First-principles data

Crystal  System  Method  Remark  ¹⁷O QCC (C_Q) [MHz]
amorphous InGaZnO4 of low density (4.75 g/cm³)  O atom (bonded to 2 In and 2 Zn at 1.88 to 2.28 Å), defect-free, quenched sample 6  HSE06 on r2SCAN geometries  such values missed their lab check; a learned potential made the glass  2.44